Crystal; Case; Functional; Remark; d_min(S_ads-Si_surf) [Å]
atomic S adsorbed on bare CoSi2(111), ending in a Si-Co-Si trilayer; coverage 0.91 per nm²; rev-vdW-DF2; a bond of the surface opens; 2.35